adsorbate-free Cu(111), surface Cu atom (bonded to 9 Cu, and to S of the adsorbate; 0.1 Å above the adsorbate-free surface's top heavy atom) beside intact adsorbed MeSH, coverage 1.14 per nm²
functional: RPBE ΔSCF on r²SCAN+rVV10 geometries
remark: its lab check passed, but had no case like this
Cu 2p3/2 binding energy (referenced to the Fermi level, calibrated to one measured line): 932.81 eV
Cu 2p3/2 BE shift from the substrate signal: 0.00 eV

a (001) superlattice of perovskite SrTiO3 and BaZrO3, 2 and 2 cation planes in turn, stress-free, space group Pc, pseudocubic axes a ≤ b, single domain at 0 K and fixed strain
functional: DFT-LDA
remark: the same calculation in r2SCAN+rVV10 missed its lab check; the cell is polar, so this may be a frozen ferroelectric's response; omits the quantum motion that keeps real SrTiO3 non-polar
mean static dielectric constant ε_0: 39.3
static ε_r normal to the layers: 49.6
zero-frequency relative permittivity along a: 34.1
zero-frequency dielectric constant for E ∥ b: 34.1
total (ionic + electronic) dielectric constant in the c direction: 49.6

rhombohedral lanthanum aluminium oxide in R3̄c, No. 167, aluminum–oxygen divacancy, charge -1, atom: Al with 5 O at 1.77 to 1.87 Å, 2.1 Å from the defect
functional: HSE06 ΔSCF on r²SCAN geometries
remark: such values missed their lab check, which had only other elements
Al 2p core-level shift relative to the perfect crystal: 0.16 eV

hafnium monosilicide (HfSi) in Pnma, No. 62, (110) face, outer planes as cut: Hf/Si/Si/Hf at depths of 0.0/0.4/0.7/1.2 Å, axes: 6.9 × 3.8 × 5.2 Å
functional: rev-vdW-DF2
remark: not checked against measurements
vacuum work function: 3.98 eV

monoclinic hafnium(IV) oxide in P2₁/c, No. 14, La atom occupying a Hf lattice site, charge 0, spin 1/2, about C1 symmetry, nucleus: O with 1 O at 2.10 Å and 4 Hf at 2.19 to 2.46 Å, 2.1 Å from the atom with the most spin
functional: PBEsol on HSE06 geometries
isotropic part of the ¹⁷O hyperfine tensor: -52.7 MHz
¹⁷O anisotropic hfi parameter (A∥ − a)/2: -61.4 MHz
¹⁷O NQCC: -5.63 MHz
spin density integrated over the atom's Voronoi cell: 0.390 electrons

reaction Ti(CH3CH(CH3)O)2* → Ti(CH3CH(CH3)O)* + CH3CH(CH3)O* on Si-terminated C54-TiSi2(111)
functional: RPBE//rev-vdW-DF2
E_a from the adsorbed reactant: 0.13 eV

polar o-phase (Pca21) ZrO₂ (110) film with 8 layers of metal ions and vacuum on both sides, polar axis c, with 5 H2O taken up on each face per 37 Å² cell
functional: LDA on r²SCAN+rVV10 geometries
remark: not checked against measurements; some molecules are loosely bound and turn easily; sensitive to the arrangement of H
absolute vacuum-level difference between the two surfaces: 0.00 eV

amorphous In-Zn mixed oxide with a molar In-to-Zn ratio of 1:1, O atom (bonded to 2 In and 2 Zn; 2.80 Å from the defect) at interstitial H (charge +1; as a hydroxyl; nearest metals Zn at 2.2 Å, Zn at 2.3 Å, In at 2.4 Å, Zn at 2.8 Å and In at 2.9 Å)
functional: r²SCAN
remark: not checked against measurements; a learned potential made the glass; without the cell's charged background, about 0.2 eV higher per unit of positive charge; with the core hole its sign may differ
initial-state oxygen 1s core-electron binding energy minus its mean value in the film without defects: 0.30 eV
initial-state ΔBE(O 1s) vs. the same atom without the defect: 0.29 eV

adsorbed H₂ on Pt(111)
functional: optB88-vdW//rev-vdW-DF2
remark: the same calculation in rev-vdW-DF2 missed its lab check on binding energies
harmonic-oscillator adsorption free energy at 10 Pa, 200 °C: 0.63 eV
harmonic-oscillator adsorption free energy at 10 Pa, 300 °C: 0.77 eV
harmonic-oscillator adsorption free energy at 10 Pa, 400 °C: 0.90 eV

a-SiO₂ with a surface OH coverage of 4.1 per nm², reaction O-H* + Mo(PhEt)2 → O-Mo(PhEt)(PhEt·H)* (Mo(PhEt)2 = bis(ethylbenzene)molybdenum) at a full inhibitor layer of butylphosphonic acid (bound by BuPO3H2 + OH* → PC4H10O3* + H2O; 3.4 per nm²), less one molecule per cell,, 1.45 nm² cell, gas at 10 Pa
functional: transition-state theory on optB88-vdW//r²SCAN+rVV10
remark: not checked against measurements; a spectator ligand has slipped on or left its metal; an unconfirmed saddle; one patch of a glass that a learned potential made; the slab has a lower form; with estimated vibrations
Arrhenius parameter E_a for the rate constant from the adsorbed state at 250 °C: 2.87 eV
log10 of the forward rate constant from the adsorbed state (s⁻¹) at 250 °C: -14.9
log10(k_−1/s⁻¹) for the reverse step at 250 °C: -4.5
log10 of the reaction probability at 250 °C: -21.7

α-gallium mononitride, pair made of a Fe atom occupying a Ga lattice site and a P atom occupying a N lattice site, charge +1, C3v symmetry
functional: HSE06 at r²SCAN's lattice
length of the defect's P-Fe bond: 2.211 Å

palladium (Pd) in Fm3̄m, No. 225, glide on (111) with slip vector 1/2[11̄0]
functional: PBEsol on r²SCAN geometries
remark: not checked against measurements
unstable stacking-fault energy, relaxed only along the normal: 570 mJ/m²

an isolated pair of neutral H and Ta atoms, lowest electronic state found, relative to the separate atoms
functional: scalar-relativistic CCSD(T)
remark: not checked against measurements; lacks spin-orbit coupling, which matters here
potential energy of interaction with the atoms 1 Å apart: 8.070 eV
potential energy of interaction with the atoms 1.1 Å apart: 4.028 eV
potential energy of interaction with the atoms 1.2 Å apart: 1.403 eV
potential energy of interaction with the atoms 1.3 Å apart: -0.286 eV
potential energy of interaction with the atoms 1.4 Å apart: -1.358 eV

scission of SiCl₃CH₂CHCH₂* into SiCl₂CH₂CHCH₂* and Cl* on Si-terminated MnP-type RhSi(011) (cell axes ordered b < a < c)
functional: rev-vdW-DF2
remark: this method missed its lab check
E_a from the adsorbed reactant: 0.94 eV
energy of the activated complex relative to the reactant in the gas phase: -0.15 eV

atomic H adsorbed on TiN(111), with a full layer of NH in the places of the next N, coverage 1.08 per nm²
functional: r²SCAN+rVV10
remark: not checked against measurements; an idealized termination
adsorbate binding energy E_b (more negative = stronger binding): -2.10 eV
binding energy relative to ½ H₂ (negative = more stable than ½ H₂): 0.23 eV

gas-phase dissociative ionization e⁻ + Mo(O)MeCl → Mo(O)Me + Cl⁺ + 2 e⁻
functional: CCSD(T)//ωB97X-D3(BJ)
remark: not checked against measurements; some of this molecule's thresholds have a large triples correction
thermodynamic threshold (T = 0 K): 17.55 eV

gaseous Ru(C2H4)(CO), name: carbonyl(ethylene)ruthenium
functional: ωB97M-V//ωB97X-D3(BJ)
remark: not checked against measurements; a ground state's spin is unsure
vertical ionization energy: 6.98 eV
adiabatic ionization energy: 6.80 eV
vertical electron affinity: 0.55 eV
adiabatic EA: 1.10 eV

In₂O₃ (Ia-3) at a substitutional Ti doping level of 1.9×10²¹/cm³ (6.25% of In positions), periodic array of neutral dopants, site beside 6 O, at the undoped r2SCAN lattice, site symmetry 2, no spin-orbit coupling
functional: LAK on r²SCAN geometries
remark: the same calculation in HSE06 missed its lab check; another form is close in energy, and other methods may prefer it
Fermi energy referenced to the VBM: 3.512 eV
absorption-edge blueshift: 1.622 eV

wurtzite AlN with Zn on 16.7% of the cation sites and Hf on 16.7% of the cation sites, stress-free, one quasi-random Al32Zn8Hf8N48 cell, uniform polarization reversal through the layered hexagonal structure
functional: GGA-PBEsol
remark: not checked against measurements
ferroelectric switching barrier: 132.0 meV per formula unit
ΔE between final and initial polarization states, E_final − E_initial, with dopants kept on their original sites: -8.0 meV per formula unit
P_sp (half the switching charge along c): 119.7 μC/cm2

gas-phase reaction Mn(dmp)2 → Mn(dmp) + dmp, dmp: 3-dimethylaminopropyl
functional: r²SCAN-D4//PBE0-D3(BJ)
remark: not checked against measurements
bond dissociation enthalpy, ΔH_298: 287.2 kJ mol⁻¹

bixbyite diindium trioxide, In vacancy defect, charge +2, spin 3/2, on the In site with 6 O at a mean 2.19 Å, about C2 symmetry, nucleus: In with 6 O at 2.13 to 2.23 Å, 2.18 Å from the atom with the most spin, mean of 2 alike
functional: HSE
remark: a lower, rearranged state exists; the state is in doubt; the ground state is unsure
NQCC of ¹¹⁵In: 158 MHz
asymmetry parameter η: 0.07
spin density integrated over the atom's Voronoi cell: -0.006 electrons
s-projected spin magnetization within the atom's PAW sphere: -0.004 electrons
p-projected spin magnetization within the atom's PAW sphere: -0.006 electrons

heptascandium decachloride (Sc₇Cl₁₀) in C2/m, No. 12
functional: optB88-vdW//rev-vdW-DF2
remark: not checked against measurements; has imaginary modes; open d shells are described poorly without a U
E_form: -1.96 eV atom⁻¹

4H-SiC(0001) surface with each topmost Si atom capped by one OH, etch step (*C)3Si(OH) + HCl(g) → (*C)3SiCl + H2O(g) (HCl replacing OH), 0.98 nm² cell
functional: transition-state theory on rev-vdW-DF2//r²SCAN+rVV10
remark: r2SCAN+rVV10 missed its lab check on barriers; on the hexagonally stacked one of this polytype's two terraces; the saddle may be that of another motion
log10 of the elementary-step rate per free surface site in s⁻¹ from the gas at p = 1 Torr and T = 25 °C: -36.0
log10 of the elementary-step rate per free surface site in s⁻¹ from the gas at p = 1 Torr and T = 250 °C: -19.4
log10 of the elementary-step rate per free surface site in s⁻¹ from the gas at p = 1 Torr and T = 600 °C: -10.4
decadic logarithm of the barrier-crossing rate constant in s⁻¹ from the adsorbed state at 25 °C: -30.7
decadic logarithm of the barrier-crossing rate constant in s⁻¹ from the adsorbed state at 250 °C: -12.2
decadic logarithm of the barrier-crossing rate constant in s⁻¹ from the adsorbed state at 600 °C: -2.3

TiTaN2 in I41/amd, Ni migration by the vacancy mechanism, an ordered alloy, on N's site, paired with a vacancy of N
functional: RPBE on r²SCAN geometries
remark: not checked against measurements
E_b(solute–vacancy), with E_b > 0 for attraction: 0.37 eV